Q: What does r2SCAN+rVV10 with PBEsol's Born charges and ε∞ give for rutile-structured TiO₂ with 2 gallium substituted for titanium and 1 missing oxygen atom per 8 formula units (pseudomorphic (110) film on MoO₂, lowest-energy arrangement identified, space group P1, parent rutile axes, a ≤ b, single-domain constant-strain response at 0 K) (remark: this method missed its lab check; for one orientation of the dopants; the cell is polar, so this may be a frozen ferroelectric's response; undoped rutile TiO2 comes out much too soft)?
A: The secant permittivity along the film normal between ±1 MV/cm is 37.4, the electric-field-induced polarisation at 1 MV/cm along the stiffer of the two film-normal directions is 3.15 μC/cm2 and the energy-storage density W at 1 MV/cm normal to the film in the stiffer sense is 1.56 J/cm³.

Q: What does r2SCAN+SOC + Boltzmann transport with a constant mean free path give for rock-salt LuTe (Fm3̄m, no. 225) (structure optimized with r2SCAN) (remark: not checked against measurements; without dispersion, so weakly bound layers or chains may lie too far apart; the lattice has imaginary phonons at 295 K in one or more functionals)?
A: The orbital MR (B ⊥ I, Bλ = 100 T nm, three-axis average) is 0.54 %, the orbital MR (B ⊥ I, Bλ = 1000 T nm, three-axis average) is 13 %, the orbital magnetoresistance with field parallel to current (average of three axes, B times mean free path = 100 T nm) is 0.093 % and the orbital magnetoresistance with field parallel to current (average of three axes, B times mean free path = 1000 T nm) is 1.2 %.

Q: What does r2SCAN-D4//ωB97X-D3(BJ) give for gaseous Zn(MeCp) (name: (methylcyclopentadienyl)zinc) (remark: not checked against measurements)?
A: The vertical ionization energy is 7.95 eV, the adiabatic ionization energy (AIE) is 7.59 eV, the EA_v is 1.18 eV, the adiabatic EA with rearrangement of the anion is 1.72 eV and the anion vertical detachment energy (after anion rearrangement) is 2.51 eV.

Task: estimate the rev-vdW-DF2 result for CH3CHCH2 adsorbed on Rh(111) precovered with 4.0 CH3C per nm² (1.01 nm² cell).
Answer: q_ads (Bader) -0.08 e, ΔΦ_ads -0.27 eV and highest adsorbate normal-mode frequency (harmonic approximation) 3034 1/cm

Q: What does r2SCAN+rVV10 with HSE06 band edges give for an Y-on-Ge substitution in cristobalite-like GeSe₂ (I4̄2d, no. 122) (Δμi = 0 for all elements, relative to the elemental phases) (remark: not converged with the cell's size; not checked against measurements)?
A: The energy of defect formation with the Fermi level at the gap centre is -2.87 eV and the q minimizing the formation energy E_f(q) at EF = Eg/2 above the VBM is -1 e.

Q: What does r2SCAN-D4/SMD//B3LYP-D4 give for Si-C cleavage by OH⁻(aq) in Si(CH₂SiH₃)₂(OH)-CH₂SiH₃ (cluster model for SiC or SiCO) (3 additional explicit H₂O, etchant at 1 mol L⁻¹, associative reaction path) (remark: this method missed its lab check)?
A: The relative Gibbs energy of the pre-reactive complex (25 °C, separated reactants as zero) is -8.0 kJ mol⁻¹, the ΔG‡(TS1) vs. separated reactants (Si–O formation, 25 °C) is 64.4 kJ mol⁻¹, the relative Gibbs energy of the intermediate adduct (25 °C, separated reactants taken as zero) is 51.1 kJ mol⁻¹, the Gibbs free energy of TS2 (Si–C bond cleavage with H transfer) relative to the separated reactants at 25 °C is 116.6 kJ mol⁻¹ and the Gibbs free energy of the product complex relative to the separated reactants at 25 °C is -87.4 kJ mol⁻¹.

Q: What does r2SCAN-D4//ωB97X-D3(BJ) give for a gas-phase ligand-exchange intermediate (reactants BCl₃ + AlH₃, products BHCl₂ + AlH₂Cl) (singlet, both breaking and forming bonds present) (remark: not checked against measurements)?
A: The H − H(separated reactants) at 298 K is -106.0 kJ mol⁻¹.

Q: What does transition-state theory on r2SCAN+rVV10 give for the reaction [C4H7O2]* + HfCl4 → Cl* + [C4H7O2]HfCl3 at a full inhibitor layer of butanoic acid (bound by nPrCOOH + NH2* → C4H7O2* + NH3; 4.3 per nm²) on amorphous Si₃N₄ surface with 4.3 NH₂ nm⁻² and 4.3 NH nm⁻² (lateral cell area 1.16 nm², under 10 Pa of gas) (remark: not checked against measurements; a higher saddle may lie on the way; an unconfirmed saddle; its edge-sharing tetrahedra may be unusually reactive; one patch of a glass that a learned potential made; the separated products may be too high; the slab has a lower form; with estimated vibrations)?
A: The log10 of the net rate per site in s⁻¹ at 150 °C, ignoring competing reactions is -22.9, the log10 of the net rate per site in s⁻¹ at 250 °C, ignoring competing reactions is -18.7 and the log10 of the net rate per site in s⁻¹ at 350 °C, ignoring competing reactions is -16.0.

Task: estimate the r2SCAN result for an O atom (bonded to 3 In and 1 Zn; to 2 In and 2 Zn without the defect; 3.84 Å from the defect) at an O vacancy holding one H (charge +1; as H on metal; the missing O was bonded to 1 In and 3 Zn; nearest metals Zn at 1.6 Å, Zn at 2.3 Å, In at 2.3 Å, Zn at 2.9 Å and Zn at 3.6 Å) in amorphous In-Zn oxide (In:Zn = 1:2) (remark: not checked against measurements; a learned potential made the glass; includes a lasting rearrangement of the glass; without the cell's charged background, about 0.2 eV higher per unit of positive charge; with the core hole its sign may differ).
Answer: initial-state O 1s core-level shift (CLS) from the mean O binding energy in the defect-free film -0.18 eV and initial-state ΔBE(O 1s) vs. the same atom without the defect -0.14 eV

Q: What does PBEsol ΔSCF on r2SCAN+rVV10 geometries give for a surface Ga atom (bonded to 3 O, and to O of the adsorbate; 1.0 Å below the adsorbate-free surface's top heavy atom) beside adsorbed atomic O on OH-terminated amorphous InGaZnO₄ (6.9 OH nm⁻²) (adsorbate coverage of 0.86 per nm²) (remark: its lab check passed, but had no case like this; one small patch, and a learned potential made the glass; the surface is metastable, as it has a lower form; its calibration, in a metal, may not carry over; a bond of the surface opens)?
A: The BE(Ga 2p3/2) relative to E_vac of the surface prior to adsorption (single-line experimental calibration) is 1121.91 eV.

Q: What does PBEsol on HSE06 geometries give for a defect pair of an As-on-Si substitution and a C-on-Si substitution in alpha-quartz SiO₂ (P3₂21, no. 154) (charge 0, spin 1/2, about C1 symmetry, nucleus: Si with 4 O at 1.61 to 1.62 Å, 3.18 Å from the atom with the most spin) (remark: this charge is never the stable one)?
A: The net spin within the atom's Voronoi cell is 0.007 electrons.

Q: What does ωB97M-V/SMD//B3LYP-D4 give for the hydrolytic cleavage by H₃O⁺(aq) of the Si–N bond in Si(NHSiH₃)(OSiH₃)(OH)-NHSiH₃ (a molecular model of SiO_xN_y) (3 additional explicit H₂O, etchant at 1 mol L⁻¹, associative reaction path) (remark: this method missed its lab check; the change with temperature is unreliable; ωB97M-V's Si-N barriers are far below those from measured etch rates)?
A: The activation free energy at 80 °C (largest rise from the reactants or any earlier minimum) is 64.1 kJ mol⁻¹, the lg(k/s⁻¹) per bond from Eyring theory at 80 °C and c(etchant) = 1 mol/L is 3.4, the activation free energy at 160 °C (largest rise from the reactants or any earlier minimum) is 82.9 kJ mol⁻¹ and the lg(k/s⁻¹) per bond from Eyring theory at 160 °C and c(etchant) = 1 mol/L is 3.0.